First-principles data

CaIrMnO4 (P2/m) | rSCAN | density of states within about 0.4 eV of the Fermi level: 0.198 states/eV per atom | spin polarisation near the Fermi level: 69.15 % | largest spin moment on one atom: 3.727 μB
Cu3Ti2 (I4/mmm) | DFT-r2SCAN | density of states within about 0.4 eV of the Fermi level: 0.633 states/eV per atom | spin polarisation near the Fermi level: 0.99 % | largest spin moment on one atom: 0.513 μB
Au6Ge3Sr2 (P31m), V_Sr^×, 33-atom cell | DFT-r2SCAN | density of states within about 0.4 eV of the Fermi level: 0.386 states/eV per atom
CHfNZr (P4mm) | r2SCAN+rVV10 | density of states within about 0.4 eV of the Fermi level: 0.225 states/eV per atom
CoO2Pd delafossite, Nb_Co, 14.3% Nb | BEEF-vdW (remark: doubtful: the average over energy may be far from the value at the Fermi level itself, and can even change the other way) | density of states within about 0.4 eV of the Fermi level: 0.403 states/eV per atom
Al3CuTi (P3m1) | OFR2 | density of states within about 0.4 eV of the Fermi level: 0.574 states/eV per atom
Ni2Al9 (P21/c) | DFT (LDA) | density of states within about 0.4 eV of the Fermi level: 0.330 states/eV per atom
ZrCoZn (P31m), Mn substituting for Co (9-fold site), 1 in 9 | DFT-r2SCAN | density of states within about 0.4 eV of the Fermi level: 0.860 states/eV per atom
Fe6CoGe (R-3m), Cr substituting for Fe (next to 3 Co, 10 Fe and 1 Ge), 1 in 24 | r2SCAN-L | density of states within about 0.4 eV of the Fermi level: 0.690 states/eV per atom | spin polarisation near the Fermi level: -22.37 % | net spin moment of the cell: 64.61 μB | largest spin moment on one atom: 2.675 μB
Cu2NiPt (I-4m2), Co_Cu (site 1 of 2), 25% Co | DFT (LDA) (remark: doubtful: the average over energy may be far from the value at the Fermi level itself, and can even change the other way) | density of states within about 0.4 eV of the Fermi level: 1.145 states/eV per atom
Pt2Si (diplatinum silicide) (P31m) | PBEsol+SOC | density of states within about 0.4 eV of the Fermi level: 0.207 states/eV per atom
Au2RhZn5 (Fmmm) | SCAN+rVV10 | density of states within about 0.4 eV of the Fermi level: 0.267 states/eV per atom